Simulation summary

KF(100) on Sr3BiN(100) | r2SCAN+rVV10 | ideal work of separation (W_sep): 0.460 J/m2 | minimum distance across the interface d_min: 2.52 angstrom | interface dipole barrier: -1.47 eV
Ti(0001) on cubic ZnS(111)B, fit 3 | r2SCAN+rVV10 (remark: this method failed a lab check: work of separation) | ideal work of separation (W_sep): 3.24 J/m2
Li2Te(110) on Mg2Sn(110), fit 3 | r2SCAN+rVV10 | ideal work of separation (W_sep): 1.06 J/m2 | minimum distance across the interface d_min: 2.81 angstrom | interface dipole barrier: -0.761 eV
SrTiO3(100) on AlGaAs2(100) [zincblende (110)], fit 4 | r2SCAN+rVV10 | ideal work of separation (W_sep): 1.01 J/m2 | minimum distance across the interface d_min: 1.77 angstrom | interface dipole barrier: -3.42 eV